Calculated properties

We ran DFT (PBEsol) on monoclinic Zr6CN4O (C2) (biaxially strained by -1.5% in the (001) plane) and found that its electronic DOS in a window of about ±0.4 eV centered on the Fermi energy is 0.303 states/eV per atom, its strain energy per atom is 7.696 meV per atom and its mean in-plane stress σ∥ (positive = tensile) is -6.883 GPa.